At the rev-vdW-DF2 level, F at a subsurface interstitial site of FM Co(0001) (F areal density 2.1 nm⁻², energetically preferred site in the top 2.15 Å of the solid) shows a maximum host-atom displacement Δr$_{max}$ of 1.06 Å and an energy cost of distorting the host lattice of 2.18 eV.
At the HSE06-D3(BJ)//r2SCAN+rVV10 level, the ligand transfer F* + AlCl2(CH3) → Cl* + AlFCl(CH3), which hands Cl to a top La atom (originally bonded to 9 F) on LaF3(0001) (1.33 nm² cell) (remark: r2SCAN+rVV10 missed its lab check on barriers; a higher saddle may lie on the way; a lower path may exist; other bonds change too) shows an activation energy E$_{a}$, referenced to the adsorbed state of 0.88 eV, a transition state energy with respect to the separated reactants of -1.44 eV, a backward barrier from the adsorbed product state of 1.47 eV and an overall barrier including desorption (largest rise from any state to a later one) of 2.49 eV.
At the r2SCAN molecular dynamics level, the recoil ejection of O from the surface of F-bearing amorphous Al$_{2}$O$_{3}$, rearranged (O atom 2.28 Å below the topmost atom, with 2 O-Al bonds to the surface, recoil along the outward surface normal, 1.11 nm² cell, 0 K) (remark: not checked against measurements; a learned potential made the glass) shows an energy threshold for recoil-induced ejection (E$_{thr}$) of 10.7 eV and a recoil threshold in units of the frozen-atom removal energy of 1.16.
According to rev-vdW-DF2, Al(N(CH3)2)3 adsorbed on Al/Ni-terminated NiAl(110) precovered with 8.5 CO per nm² (1.64 nm² cell) (remark: this method missed its lab check on clean surfaces) has a ΔE$_{ads}$ (negative for stable adsorption) of -0.66 eV.
At the LAK with a full core hole on r2SCAN geometries level, an O atom (neighbours Zn at 1.96 Å (which has 4 O), In at 2.16 Å (5 O), In at 2.31 Å (5 O), In at 2.38 Å (6 O); 2.37 Å from the defect) at an O vacancy (charge +2; the missing O was bonded to 4 In; nearest metals In at 2.0 Å, In at 2.1 Å, In at 2.3 Å, In at 2.6 Å and In at 3.4 Å) in amorphous In-Zn oxide (In:Zn = 2:1) (remark: such values missed their lab check; a learned potential made the glass) shows an O K-edge onset energy relative to that of the same atom in the defect-free cell of -0.33 eV and an O K-edge XAS centroid shift vs. the same atom in the defect-free structure of 0.08 eV.
At the HSE06 on r2SCAN geometries level, a Zn atom (bonded to 4 O at 1.99 to 2.09 Å) (the lower in coupling of 2 such) in amorphous In-Zn oxide (In:Zn = 1:5) (defect-free, quenched sample 6) (remark: such values missed their lab check; a learned potential made the glass) shows a nuclear quadrupole coupling constant C_Q of ⁶⁷Zn of -20.4 MHz.
At the RPBE//rev-vdW-DF2 level, Ru(cyclo[CH2CHCHCHCHCH])(C6H6) adsorbed on Al/Ru-terminated RuAl(110) (remark: the same calculation in rev-vdW-DF2 missed its lab check; an adsorbate's ring lies on the surface, and has nearly left its metal) shows a formation energy E$_{f}$ with respect to solid ruthenium and gaseous CH$_{4}$ and H$_{2}$ of 15.53 eV.
At the r2SCAN+rVV10 level, a 5-atom Sn cluster adsorbed on H-passivated Si(100)-2×1, one H bonded to every dimer atom (not reacted with the substrate) (remark: this method missed its lab check; rests on an intact structure that is metastable against reacting with the surface; the flat form isn't level) shows an E$_{upright}$/heaped − E$_{flat}$ of -0.97 eV.
According to r2SCAN, interstitial Pd in Al8SbAs7 (F-43m) (an ordered alloy) (remark: the spin is unsure; a lower state may be missing) has a no. of unpaired e⁻ (charge +1) of 1, a no. of unpaired e⁻ (charge 0) of 0.0 and a Pd local moment for q = +1 (PAW sphere) of 0.14 μ_B.
At the HSE06 level, silicon at the aluminum position (Si$_{Al}$) in InAl$_{3}$P$_{4}$ (P$\bar{4}$3m) (chemically ordered alloy) (remark: this method missed its lab check) shows a highest stable charge state of 1 e and a lowest value of q among the stable charge states of 0.00 e.
According to HSE06, nitrogen at the oxygen position complexed with silicon at the hafnium position (N$_{O}$–Si$_{Hf}$) in ferroelectric orthorhombic HfO$_{2}$ (charge 0, spin 1/2, on the O site with 3 Hf at a mean 2.10 Å, about C1 symmetry, nucleus: N with 1 Si at 1.83 Å and 2 Hf at 2.24 to 2.29 Å, part of the defect and with the most spin) (remark: this charge is never the stable one; the electron may be partly the host's own) has a PAW-sphere p spin population of the atom of 0.541 electrons.
At the PBE0-D3(BJ)/SMD//B3LYP-D4 with 12 explicit outer waters level, the aqueous equilibrium [Ce(C2H7O7P2)(H2O)6]²⁺ ⇌ [Ce(C2H6O7P2)(H2O)6]⁺ + H⁺ (ligand, in any protonation state: 1-hydroxyethane-1,1-diphosphonate) (remark: the same calculation in ωB97M-V/SMD missed its lab check; the method's mean absolute error on like measurements is 2.2 log units) shows a dissociation constant (pKa, 25 °C) of -1.3.